| Crystal | Space group | System | Method | Remark | Result |
|---|---|---|---|---|---|
| BaMg3(CO3)4 | R32 | self-trapped hole | r2SCAN meta-GGA | - | self-trapping energy 1.21 eV; E_t − E_v 2.68 eV; strain energy of the distorted lattice 1.47 eV |
| orthorhombic Cd₂SiAs₄ | Pnma, no. 62 | self-localized hole | r2SCAN meta-GGA | no self-trapped carrier was found | self-trapping energy 0.00 eV |
| cubic Y2O3 | Ia-3 | self-trapped hole | r2SCAN meta-GGA | - | self-trapping energy 0.51 eV; E_t − E_v 1.51 eV; strain energy of the distorted lattice 1.00 eV |
| Ba4Hf3O10 | I4/mmm | self-trapped electron | r2SCAN meta-GGA | no self-trapped carrier was found | self-trapping energy 0.00 eV |
| hexagonal BaGeTeO₆ | P6̄c2, no. 188 | self-localized hole | r2SCAN meta-GGA | - | self-trapping energy 0.85 eV; E_t − E_v 2.52 eV; strain energy of the distorted lattice 1.67 eV |
| monoclinic strontium aluminate (SrAl₂O₄) | P2₁, no. 4 | self-localized hole | r2SCAN meta-GGA | - | self-trapping energy 1.03 eV; E_t − E_v 2.50 eV; strain energy of the distorted lattice 1.47 eV; hopping barrier 0.50 eV |
| C12H10MgO5S | C2/c | self-trapped hole | r2SCAN+rVV10 | - | self-trapping energy 0.22 eV; E_t − E_v 0.70 eV; strain energy of the distorted lattice 0.48 eV |
| monoclinic Al₇BN₈ | Cm, no. 8 | electron trapped by its own lattice distortion | r2SCAN meta-GGA | the carrier may be free | self-trapping energy 0.32 eV; E_c − E_t 1.77 eV; strain energy of the distorted lattice 1.45 eV |
| BeCN2 | I-4m2 | self-trapped hole | r2SCAN meta-GGA | no self-trapped carrier was found | self-trapping energy 0.00 eV |
| Cu3N | Pm-3m | self-trapped hole | r2SCAN meta-GGA | no self-trapped carrier was found | self-trapping energy 0.00 eV |
| half-Heusler YPdSb | - | self-localized hole | r2SCAN meta-GGA | no self-trapped carrier was found | self-trapping energy 0.00 eV |
| triclinic C₁₅H₁₀Cl₂O | P1̄, no. 2 | electron trapped by its own lattice distortion | r2SCAN+rVV10 | no self-trapped carrier was found | self-trapping energy 0.00 eV |
| double perovskite tricalcium tungstate | - | electron trapped by its own lattice distortion | r2SCAN meta-GGA | - | self-trapping energy 0.46 eV; E_c − E_t 1.42 eV; strain energy of the distorted lattice 0.96 eV; hopping barrier 0.22 eV |
| AgAlP2S6 | Fdd2 | self-trapped electron | r2SCAN meta-GGA | - | self-trapping energy 0.22 eV; E_c − E_t 1.47 eV; strain energy of the distorted lattice 1.25 eV; hopping barrier 0.22 eV |
| monoclinic CuMgInTe₃ | Cm, no. 8 | self-localized hole | r2SCAN+rVV10 | no self-trapped carrier was found | self-trapping energy 0.00 eV |
| perovskite calcium hafnium sulfide | - | self-localized hole | r2SCAN meta-GGA | no self-trapped carrier was found | self-trapping energy 0.00 eV |